First-principles data

According to r²SCAN with spin–orbit coupling, tetragonal Pd5GaP [P4/mmm] (r2SCAN lattice parameters and atomic positions) (remark: the lattice has imaginary phonons at 295 K in one or more functionals) has a Sharvin conductance per unit area through the (001) plane of 0.243 ×10¹⁵ S/m², a Sharvin conductance per unit area through the (100) plane of 0.185 ×10¹⁵ S/m², a Sharvin conductance per unit area through the (110) plane of 0.193 ×10¹⁵ S/m², a Sharvin conductance per unit area through the (101) plane of 0.198 ×10¹⁵ S/m² and a Sharvin conductance per unit area through the (111) plane of 0.193 ×10¹⁵ S/m². At the r²SCAN with spin–orbit coupling level, orthorhombic HfNiP [Pnma] (relaxed using the r2SCAN functional, b the shortest axis and c the longest) shows a Sharvin conductance per unit area through the (001) plane of 0.331 ×10¹⁵ S/m², a Sharvin conductance per unit area through the (100) plane of 0.423 ×10¹⁵ S/m², a Sharvin conductance per unit area through the (010) plane of 0.292 ×10¹⁵ S/m², a Sharvin conductance per unit area through the (110) plane of 0.332 ×10¹⁵ S/m², a Sharvin conductance per unit area through the (101) plane of 0.400 ×10¹⁵ S/m² and a Sharvin conductance per unit area through the (011) plane of 0.305 ×10¹⁵ S/m². At the PBEsol level, CuAuSn [I4/mmm] (remark: not checked against measurements) shows a Sharvin conductance per unit area through the (001) plane of 0.529 ×10¹⁵ S/m², a Sharvin conductance per unit area through the (100) plane of 0.771 ×10¹⁵ S/m², a Sharvin conductance per unit area through the (110) plane of 0.740 ×10¹⁵ S/m², a Sharvin conductance per unit area through the (101) plane of 0.770 ×10¹⁵ S/m², a Sharvin conductance per unit area through the (111) plane of 0.741 ×10¹⁵ S/m² and a ⟨G/A⟩ in the ballistic limit, averaged over all plane normals of 0.698 ×10¹⁵ S/m². At the LAK level, orthorhombic K6ZnBi5 [Pmmn] (r²SCAN geometry, a < c < b setting) (remark: without dispersion, so weakly bound layers or chains may lie too far apart; its Fermi surface is small, so slight doping could change this greatly) shows a Sharvin conductance per unit area through the (001) plane of 0.00462 ×10¹⁵ S/m², a Sharvin conductance per unit area through the (100) plane of 0.0930 ×10¹⁵ S/m², a Sharvin conductance per unit area through the (010) plane of 0.00702 ×10¹⁵ S/m², a Sharvin conductance per unit area through the (110) plane of 0.0875 ×10¹⁵ S/m², a Sharvin conductance per unit area through the (101) plane of 0.0839 ×10¹⁵ S/m² and a Sharvin conductance per unit area through the (011) plane of 0.00617 ×10¹⁵ S/m². According to r2SCAN, α-ZrSb2 (structure optimized with r2SCAN, axes chosen so that b > a > c) has a Sharvin conductance per unit area through the (111) plane of 0.0898 ×10¹⁵ S/m². According to r²SCAN with spin–orbit coupling, breithauptite (NiSb) (remark: not checked against measurements) has a Sharvin conductance per unit area through the (0001) plane of 0.773 ×10¹⁵ S/m², a Sharvin conductance per unit area through the (10-10) plane of 0.747 ×10¹⁵ S/m², a Sharvin conductance per unit area through the (11-20) plane of 0.751 ×10¹⁵ S/m², a Sharvin conductance per unit area through the (10-11) plane of 0.726 ×10¹⁵ S/m² and a ⟨G/A⟩ in the ballistic limit, averaged over all plane normals of 0.733 ×10¹⁵ S/m². According to LAK, Pd5Ga3 [Pbam] (r2SCAN structure, axes c < a < b) has a Sharvin conductance per unit area through the (111) plane of 0.454 ×10¹⁵ S/m². According to LAK, orthorhombic Mo2CoB2 [Immm] (remark: not checked against measurements) has a Sharvin conductance per unit area through the (001) plane of 0.589 ×10¹⁵ S/m², a Sharvin conductance per unit area through the (100) plane of 0.739 ×10¹⁵ S/m², a Sharvin conductance per unit area through the (010) plane of 0.842 ×10¹⁵ S/m², a Sharvin conductance per unit area through the (110) plane of 0.765 ×10¹⁵ S/m², a Sharvin conductance per unit area through the (101) plane of 0.721 ×10¹⁵ S/m² and a Sharvin conductance per unit area through the (011) plane of 0.779 ×10¹⁵ S/m². At the HSE06 level, tetragonal RhGa3 [P42/mnm] (r2SCAN lattice parameters and atomic positions) shows a Sharvin conductance per unit area through the (001) plane of 0.156 ×10¹⁵ S/m², a Sharvin conductance per unit area through the (100) plane of 0.113 ×10¹⁵ S/m², a Sharvin conductance per unit area through the (110) plane of 0.111 ×10¹⁵ S/m², a Sharvin conductance per unit area through the (101) plane of 0.134 ×10¹⁵ S/m² and a Sharvin conductance per unit area through the (111) plane of 0.129 ×10¹⁵ S/m². At the LAK level, tetragonal Ta2Si [I4/mcm] (remark: not checked against measurements) shows a Sharvin conductance per unit area through the (001) plane of 0.522 ×10¹⁵ S/m², a Sharvin conductance per unit area through the (100) plane of 0.421 ×10¹⁵ S/m², a Sharvin conductance per unit area through the (110) plane of 0.430 ×10¹⁵ S/m², a Sharvin conductance per unit area through the (101) plane of 0.479 ×10¹⁵ S/m², a Sharvin conductance per unit area through the (111) plane of 0.483 ×10¹⁵ S/m² and a ⟨G/A⟩ in the ballistic limit, averaged over all plane normals of 0.466 ×10¹⁵ S/m². According to r²SCAN with spin–orbit coupling, BaSn5 [P6/mmm] (r2SCAN structure) has a Sharvin conductance per unit area through the (0001) plane of 0.226 ×10¹⁵ S/m², a Sharvin conductance per unit area through the (10-10) plane of 0.641 ×10¹⁵ S/m², a Sharvin conductance per unit area through the (11-20) plane of 0.653 ×10¹⁵ S/m² and a Sharvin conductance per unit area through the (10-11) plane of 0.561 ×10¹⁵ S/m². According to r2SCAN, D022 TaPd3 (r2SCAN lattice parameters and atomic positions) has a Sharvin conductance per unit area through the (001) plane of 0.449 ×10¹⁵ S/m², a Sharvin conductance per unit area through the (100) plane of 0.505 ×10¹⁵ S/m², a Sharvin conductance per unit area through the (110) plane of 0.545 ×10¹⁵ S/m², a Sharvin conductance per unit area through the (101) plane of 0.492 ×10¹⁵ S/m² and a Sharvin conductance per unit area through the (111) plane of 0.533 ×10¹⁵ S/m². At the r2SCAN level, orthorhombic Y2ReC2 [Pnma] (relaxed using the r2SCAN functional, b the shortest axis and c the longest) shows a Sharvin conductance per unit area through the (001) plane of 0.230 ×10¹⁵ S/m², a Sharvin conductance per unit area through the (100) plane of 0.346 ×10¹⁵ S/m², a Sharvin conductance per unit area through the (010) plane of 0.244 ×10¹⁵ S/m², a Sharvin conductance per unit area through the (110) plane of 0.311 ×10¹⁵ S/m², a Sharvin conductance per unit area through the (101) plane of 0.308 ×10¹⁵ S/m² and a Sharvin conductance per unit area through the (011) plane of 0.267 ×10¹⁵ S/m². At the LAK level, orthorhombic SrPtIn2 [Cmcm] (r²SCAN geometry, a < c < b setting) shows a Sharvin conductance per unit area through the (001) plane of 0.473 ×10¹⁵ S/m², a Sharvin conductance per unit area through the (100) plane of 0.409 ×10¹⁵ S/m², a Sharvin conductance per unit area through the (010) plane of 0.293 ×10¹⁵ S/m², a Sharvin conductance per unit area through the (110) plane of 0.393 ×10¹⁵ S/m², a Sharvin conductance per unit area through the (101) plane of 0.414 ×10¹⁵ S/m² and a Sharvin conductance per unit area through the (011) plane of 0.441 ×10¹⁵ S/m². At the PBEsol level, hexagonal CaPt5 [P6/mmm] (remark: not checked against measurements) shows a Sharvin conductance per unit area through the (0001) plane of 0.729 ×10¹⁵ S/m², a Sharvin conductance per unit area through the (10-10) plane of 0.526 ×10¹⁵ S/m², a Sharvin conductance per unit area through the (11-20) plane of 0.538 ×10¹⁵ S/m², a Sharvin conductance per unit area through the (10-11) plane of 0.717 ×10¹⁵ S/m² and a ⟨G/A⟩ in the ballistic limit, averaged over all plane normals of 0.652 ×10¹⁵ S/m². At the PBEsol level, Y3Rh3Ga8 [Immm] (r2SCAN structure, axes a < b < c) shows a Sharvin conductance per unit area through the (001) plane of 0.282 ×10¹⁵ S/m², a Sharvin conductance per unit area through the (100) plane of 0.385 ×10¹⁵ S/m², a Sharvin conductance per unit area through the (010) plane of 0.413 ×10¹⁵ S/m², a Sharvin conductance per unit area through the (110) plane of 0.392 ×10¹⁵ S/m², a Sharvin conductance per unit area through the (101) plane of 0.384 ×10¹⁵ S/m² and a Sharvin conductance per unit area through the (011) plane of 0.380 ×10¹⁵ S/m². At the PBEsol level, orthorhombic RbC8 [Fddd] (crystal structure from r²SCAN, cell edges a, b, c in order of increasing length) shows a Sharvin conductance per unit area through the (111) plane of 0.412 ×10¹⁵ S/m². According to PBEsol, hexagonal MgB2 (r2SCAN lattice parameters and atomic positions) has a Sharvin conductance per unit area through the (0001) plane of 0.712 ×10¹⁵ S/m², a Sharvin conductance per unit area through the (10-10) plane of 0.861 ×10¹⁵ S/m², a Sharvin conductance per unit area through the (11-20) plane of 0.862 ×10¹⁵ S/m² and a Sharvin conductance per unit area through the (10-11) plane of 0.829 ×10¹⁵ S/m². At the LAK level, orthorhombic Lu7Te [Cmcm] (crystal structure from r²SCAN, cell edges a, b, c in order of increasing length) (remark: a lower, magnetic state may exist) shows a Sharvin conductance per unit area through the (001) plane of 0.157 ×10¹⁵ S/m², a Sharvin conductance per unit area through the (100) plane of 0.469 ×10¹⁵ S/m², a Sharvin conductance per unit area through the (010) plane of 0.142 ×10¹⁵ S/m², a Sharvin conductance per unit area through the (110) plane of 0.451 ×10¹⁵ S/m², a Sharvin conductance per unit area through the (101) plane of 0.461 ×10¹⁵ S/m² and a Sharvin conductance per unit area through the (011) plane of 0.153 ×10¹⁵ S/m². At the LAK level, 1T-TiSe2 (r2SCAN lattice parameters and atomic positions) (remark: without dispersion, so weakly bound layers or chains may lie too far apart; it has a gap, or nearly one, in some functional, so may be no metal; the lattice has imaginary phonons at 295 K in one or more functionals) shows a Sharvin conductance per unit area through the (0001) plane of 0.0196 ×10¹⁵ S/m², a Sharvin conductance per unit area through the (10-10) plane of 0.0670 ×10¹⁵ S/m², a Sharvin conductance per unit area through the (11-20) plane of 0.0671 ×10¹⁵ S/m² and a Sharvin conductance per unit area through the (10-11) plane of 0.0617 ×10¹⁵ S/m². At the HSE06 level, SrNiGe [Pnma] (r2SCAN structure, axes b < a < c) shows a Sharvin conductance per unit area through the (001) plane of 0.241 ×10¹⁵ S/m², a Sharvin conductance per unit area through the (100) plane of 0.166 ×10¹⁵ S/m², a Sharvin conductance per unit area through the (010) plane of 0.235 ×10¹⁵ S/m², a Sharvin conductance per unit area through the (110) plane of 0.230 ×10¹⁵ S/m², a Sharvin conductance per unit area through the (101) plane of 0.171 ×10¹⁵ S/m² and a Sharvin conductance per unit area through the (011) plane of 0.256 ×10¹⁵ S/m². At the PBEsol level, tetragonal CaRu2Ge2 [I4/mmm] (r2SCAN lattice parameters and atomic positions) shows a Sharvin conductance per unit area through the (001) plane of 0.195 ×10¹⁵ S/m², a Sharvin conductance per unit area through the (100) plane of 0.380 ×10¹⁵ S/m², a Sharvin conductance per unit area through the (110) plane of 0.372 ×10¹⁵ S/m², a Sharvin conductance per unit area through the (101) plane of 0.371 ×10¹⁵ S/m² and a Sharvin conductance per unit area through the (111) plane of 0.369 ×10¹⁵ S/m². At the TASK level, LiB [P63/mmc] (remark: not checked against measurements; the lattice has imaginary phonons at 295 K in one or more functionals) shows a Sharvin conductance per unit area through the (0001) plane of 0.796 ×10¹⁵ S/m², a Sharvin conductance per unit area through the (10-10) plane of 0.191 ×10¹⁵ S/m², a Sharvin conductance per unit area through the (11-20) plane of 0.195 ×10¹⁵ S/m², a Sharvin conductance per unit area through the (10-11) plane of 0.599 ×10¹⁵ S/m² and a ⟨G/A⟩ in the ballistic limit, averaged over all plane normals of 0.438 ×10¹⁵ S/m². According to PBEsol, Y2Ni2Sn [Immm] (r2SCAN structure, axes a < b < c) has a Sharvin conductance per unit area through the (111) plane of 0.499 ×10¹⁵ S/m².